r²SCAN predicts that an O3SeZn(100) slab in Pbca (O termination above Se, from the bulk band edges) has an E_vac − E_CBM of 2.89 eV.
r²SCAN predicts that a Cu2O3Sn(051) slab in Imm2 (O termination above SnO) has a work function of 5.05 eV.
HSE predicts that the complex formed by a Ta-for-Hf substitution and a Zr-for-Hf substitution in m-HfO2 has a binding energy (positive = bound) for Fermi level at the host's own trapped hole's level of 0.01 eV, a binding energy (positive = bound) for EF at midgap of 0.01 eV, a binding energy (positive = bound) for EF at the CBM of -0.07 eV and a binding energy (positive = bound) for neutral pair from neutral constituents of 0.01 eV.
r2SCAN+rVV10 with HSE06 band edges predicts that a Ni-for-Zn substitution in SeTe2Zn3 in Cc (4a site at (0.0, 0.24, 0.52)) has a charge-state transition level (0/1+) referenced to the VBM of 0.02 eV, a charge-state transition level (0/1+) under the CBM of 2.21 eV, a charge-state transition level (1−/0) referenced to the VBM of 1.33 eV and a charge-state transition level (1−/0) under the CBM of 0.90 eV.